{"compound": "amorphous SiO2 slab carrying 4.1 F atoms per nm² of surface", "system": "etch step (*O)SiF3 + NF3(g) → *ONF2 + SiF4(g) (NF3 breaking the last Si-O back bond; once the site has reacted with 1 HF), reacting Si initially has nearest neighbors F at 1.56, 1.57 and 1.57 Å and O at 1.61 Å and loses its bond to the one at 1.61 Å, 1.45 nm² cell", "method": "r2SCAN+rVV10", "remark": "one edge is a state of the slab's back; one patch of a glass that a learned potential made; one site of one small amorphous model; the surface is metastable, as it has a lower form", "vacuum-referenced highest occupied eigenvalue of the slab prior to the step [eV]": -8.87, "E_LUMO − E_vac of the slab before reaction [eV]": -2.41, "E_HOMO of the reacted slab (E_vac = 0, any gas product removed) [eV]": -8.50}